{"formula": "amorphous HfO2 film on amorphous SiO2", "case": "O atom (bonded to 1 Si at 1.67 Å and 2 Hf at 2.03 to 2.25 Å; 2.9 Å from the defect's centre; 0.2 Å into the amorphous SiO2 from the interface) at an O vacancy with added F (charge +1; 1.2 Å into the amorphous HfO2 from the interface) in a stack", "xc": "PBEsol ΔSCF on HSE06 geometries", "remark": "atoms' shifts narrowly missed their lab check; one small model of the interface; includes a wider rearrangement of the stack", "O 1s binding energy shift with respect to the same atom without the defect [eV]": 0.40, "initial-state O 1s binding energy shift relative to the same atom in the defect-free structure [eV]": 0.37, "O 1s chemical shift due to final-state effects, relative to the same atom in the defect-free system [eV]": 0.03}
{"formula": "N(CH3)3 overlayer on RuAl(110) with both Al and Ru exposed", "case": "1.01 nm² cell", "xc": "RPBE//rev-vdW-DF2", "remark": "not checked against measurements", "integral adsorption energy per adsorbate at 1.0 nm⁻² (negative if bound) [eV]": -0.13, "integral adsorption energy per adsorbate at 2.0 nm⁻² (negative if bound) [eV]": -0.03}
{"formula": "amorphous oxide with a metal composition of In:Ga:Zn = 3:1:1", "case": "O atom (bonded to 3 In and 1 Ga at 1.91 to 2.46 Å), defect-free, quenched sample 5", "xc": "HSE06 on r2SCAN geometries", "remark": "such values missed their lab check; a learned potential made the glass", "C_Q(¹⁷O) [MHz]": 3.80}
{"formula": "sixfold-coordinated site on ScF3(100)", "case": "reaction Sc* + F* + Ga(NMe2)3(g) → Sc(NMe2)* + GaF(NMe2)2(g) at a top Sc atom (originally bonded to 6 F), 1.62 nm² cell", "xc": "RPBE//r2SCAN+rVV10", "remark": "not checked against measurements", "reaction energy ΔE for taking up the ligand [eV]": 0.83}
{"formula": "a-GaZnO (Ga:Zn = 1:1)", "case": "O atom (bonded to 2 Ga and 1 Zn; to 2 Ga and 2 Zn without the defect; 2.78 Å from the defect) at an O vacancy (charge 0; the missing O was bonded to 1 Ga and 2 Zn; nearest metals Zn at 1.4 Å, Ga at 1.7 Å, Zn at 1.9 Å, Ga at 3.1 Å and Ga at 3.4 Å)", "xc": "r2SCAN", "remark": "such values missed their lab check; a learned potential made the glass", "C_Q(¹⁷O) [MHz]": 4.01, "quadrupolar asymmetry": 0.37}
{"formula": "bixbyite diindium trioxide", "sg": "Ia-3", "case": "technetium incorporated on the indium sublattice, charge +2, spin 1, on the In site with 6 O at a mean 2.19 Å, about C2 symmetry, nucleus: O with 1 Tc at 1.90 Å and 3 In at 2.33 to 2.37 Å, 1.9 Å from the atom with the most spin, mean of 2 alike", "xc": "r2SCAN on HSE06 geometries", "remark": "in a test radical the isotropic part was over 25% off the all-electron value", "¹⁷O A_iso [MHz]": -4.65, "axial component of the ¹⁷O hyperfine tensor, (A∥ − A_iso)/2 [MHz]": -5.79}
{"formula": "exchange reaction SiH2ICH2CH3(g) + Zn(C2H5)2(g) → SiH2(CH2CH3)2(g) + Zn(C2H5)I(g)", "xc": "ωB97X-D3(BJ)", "newly formed Si–C bond distance in product 1 [Å]": 1.88, "Mayer bond index for the Si-C bond formed in the first product": 1.06, "q_Si (Hirshfeld, product 1) [e]": 0.32, "Zn-I distance (new bond, second product) [Å]": 2.42, "BO_Mayer(Zn–I) of the new bond in product 2": 1.10, "q_Hirshfeld(Zn) in product 2 [e]": 0.45}
{"formula": "a-InZnO (In:Zn = 1:5)", "case": "O atom (bonded to 1 In and 4 Zn; 3.58 Å from the defect) at an O vacancy (charge +2; the missing O was bonded to 2 In and 2 Zn; nearest metals In at 2.4 Å, In at 2.5 Å, Zn at 2.6 Å, Zn at 2.6 Å and Zn at 3.4 Å)", "xc": "r2SCAN", "remark": "not checked against measurements; a learned potential made the glass; without the cell's charged background, about 0.2 eV higher per unit of positive charge; with the core hole its sign may differ", "initial-state O 1s core-level binding energy shift relative to the O average in the defect-free film [eV]": 0.01, "ΔEB(O 1s, initial state) with respect to the same site in the defect-free cell [eV]": -0.01}
{"formula": "inward diffusion of H at the Si/Ti-terminated C54-TiSi2(131) surface", "case": "axes a < b < c, 1.4 H atoms/nm², from its most stable site up to 2.15 Å deep to that 2.15 to 4.3 Å deep", "xc": "BEEF-vdW on rescaled rev-vdW-DF2 geometries", "remark": "not checked against measurements", "overall energy barrier without zero-point correction [eV]": 0.39}
{"formula": "α-cristobalite SiO2(101) with 4.9 Q3 silanols (single Si-OH) per nm²", "case": "reaction O-H* + Co(EtCp)2 → O-Co(EtCp)* + EtCpH (first ligand exchange), 1.63 nm² cell", "xc": "rev-vdW-DF2//r2SCAN+rVV10", "remark": "not checked against measurements", "E_ads before reaction (negative = bound) [eV]": -0.80, "energy of the adsorbed products relative to the separated reactants, before desorption [eV]": -0.07}
{"formula": "adsorbate-free Ir(111)", "case": "band of the skeletal bend at C bonded to three C (mixed with the skeletal bend at CH bonded to two C and Ir; skeletal bend at CH bonded to two C and Pt; one mode per cell) at the reacting site after the step Pt(MeCp)Me3 → Pt(MeCp)Me2* + Me*, 1.0 nm² cell", "xc": "r2SCAN+rVV10", "remark": "such values missed their lab check in r2SCAN+rVV10; other bonds also changed, which the equation doesn't show; the product may have lower forms", "harmonic normal-mode frequency [1/cm]": 364, "harmonic wavenumber ν̃ of the deuterated analogue (D instead of H) [1/cm]": 333}
{"formula": "hydroxyl-terminated α-Al2O3(0001) (15.3 μ-OH/nm²)", "case": "band of the O-H stretch of hydrogen-bonded OH bonded to two Al and Ru (the lower in wavenumber of 2 such; one mode per cell) at the reacting site after the step O-H* + Ru(EtCp)2 → O-Ru(EtCp)* + EtCpH, 1.4 nm² cell", "xc": "PBEsol", "remark": "not checked against measurements; the product may have lower forms; rough, from few k-points", "infrared intensity per cell, sum of the two in-plane polarizations [km/mol]": 890}